First-principles data

* an adlayer of CH3 on Rh(100), 1.16 nm² cell: r2SCAN+rVV10//rev-vdW-DF2 (remark: the surface itself rearranges; at best metastable in rev-vdW-DF2; a forced packing, past saturation) average adsorption energy per adsorbate at a coverage of 13.8 nm⁻² (negative if bound) -1.04 eV
* MoO$_2$-covered Mo(321), simulation cell of 1.11 nm² in the surface plane: rev-vdW-DF2 (remark: not checked against measurements) average adsorption energy per adsorbate at a coverage of 0.9 nm⁻² (negative if bound) -7.70 eV, average adsorption energy per adsorbate at a coverage of 2.7 nm⁻² (negative if bound) -7.88 eV, average adsorption energy per adsorbate at a coverage of 3.6 nm⁻² (negative if bound) -7.78 eV, average adsorption energy per adsorbate at a coverage of 4.5 nm⁻² (negative if bound) -7.63 eV, average adsorption energy per adsorbate at a coverage of 5.4 nm⁻² (negative if bound) -7.51 eV, average adsorption energy per adsorbate at a coverage of 8.1 nm⁻² (negative if bound) -6.65 eV
* an adlayer of NO on Al-terminated Ni2Al3(10-11), 1.21 nm² cell: optB88-vdW//rev-vdW-DF2 (remark: not checked against measurements) average adsorption energy per adsorbate at a coverage of 0.8 nm⁻² (negative if bound) -4.34 eV, average adsorption energy per adsorbate at a coverage of 4.1 nm⁻² (negative if bound) -4.25 eV, average adsorption energy per adsorbate at a coverage of 9.1 nm⁻² (negative if bound) -3.80 eV
* P(CH$_3$)$_3$-covered Al/Cu-terminated θ-CuAl$_2$(101) surface, simulation cell of 1.41 nm² in the surface plane: r2SCAN+rVV10//rev-vdW-DF2 (remark: not checked against measurements) average adsorption energy per adsorbate at a coverage of 0.7 nm⁻² (negative if bound) -1.40 eV, average adsorption energy per adsorbate at a coverage of 1.4 nm⁻² (negative if bound) -1.34 eV, average adsorption energy per adsorbate at a coverage of 2.1 nm⁻² (negative if bound) -1.25 eV, average adsorption energy per adsorbate at a coverage of 2.8 nm⁻² (negative if bound) -1.14 eV
* CO/Ti$_5$Si$_3$(0001), Si/Ti-terminated surface, simulation cell of 1.44 nm² in the surface plane: RPBE//rev-vdW-DF2 (remark: not checked against measurements) average adsorption energy per adsorbate at a coverage of 2.8 nm⁻² (negative if bound) -1.50 eV, average adsorption energy per adsorbate at a coverage of 4.2 nm⁻² (negative if bound) -1.24 eV